Computed values

crystal; symmetry; case; method; remark; result
Cr2Mo; #227; neutral Mo on the Cr site, supercell size: 24 atoms, chemical potential limit: Mo-rich; vdW-DF2; doubtful: it includes the strain energy of another functional's geometry; ΔEf 1.51 eV
MoNb2Ge6; #21; -; PBEsol; -; volume per atom 15.5 Å^3/atom
jimboite (Mn3B2O6); -; As at the O position (site 2 of 2), 1-in-24 replacement; PBEsol; not the ground state; ΔE_sub 5.36 eV
ordered In0.25Ga0.75Se; #10; atomically thin sheet, 2L; r²SCAN+D3(BJ); -; electron effective mass 0.16 m0
BaRh2Sn; P63/mmc; (10-10) surface, 11.8 Å film; HSE06; -; electronic DOS in a window of about ±0.2 eV centered on the Fermi energy 0.442 states/eV per atom
BaSi2 (barium disilicide); #62; Mo at the Si position (site 1 of 3), 1-in-16 replacement; M06-SX; -; largest local magnetic moment (spin contribution) 1.535 Bohr magnetons
AgP2VS6; -; neutral P on the S site (site 3 of 3) in a sheet, supercell of 20 atoms; WC; "not the ground state; doubtful: the smearing may have much effect on the result"; "total spin moment ms of the cell 2.8 Bohr magnetons; largest local magnetic moment (spin contribution) 1.238 Bohr magnetons"
Sc3MoN4; P2/c; (110) surface, 7.9 Å film; r²SCAN+SOC; doubtful: it includes the strain energy of another functional's geometry; γ_surf 2.17 J m-2
α-cobalt; #194; -; PBEsol+DMFT; -; "maximum long-time d-shell magnetic moment in the paramagnetic phase 0.683 Bohr magnetons; highest instantaneous on-site magnetic moment of the d electrons 1.598 Bohr magnetons"
CaCdCu4O6; Pmm2; -; r2SCAN; -; "calculated density 5.787 g/cm³; mean nearest-neighbour (NN) spacing 1.940 angstrom; length of lattice vector a 4.032 angstrom; b lattice parameter 10.11 angstrom; unit-cell edge length c 3.540 angstrom; Ca–neighbour distance averaged over the 6 closest atoms 2.393 angstrom"
Al2GaPSb2; #8; (010) surface plane, 10.5-Å-thick slab; LDA; -; electron affinity (EA) 4.34 eV
IrZnF6; #148; neutral Zn on the Ir site, relative to the pure elements, supercell of 32 atoms; SOGGA; doubtful: it includes the strain energy of another functional's geometry; ΔEf -1.70 eV
Zn6Au2Pd; #12; (001) surface plane, 7.8-Å-thick slab; HISS; doubtful; WF 4.58 eV
L12 Ir3Nb; -; Ag at the Nb position, dopant: Ag, 25%; HSEsol; -; electronic DOS in a window of about ±0.4 eV centered on the Fermi energy 0.499 states/eV per atom
ZrF4 (zirconium tetrafluoride); #14; (001) surface plane, 3.8-Å-thick slab; sX-LDA; -; calculated band gap 7.14 eV
MoKPO5Cl; #129; (100) surface plane, 6.4-Å-thick slab; HISS; -; calculated band gap 4.18 eV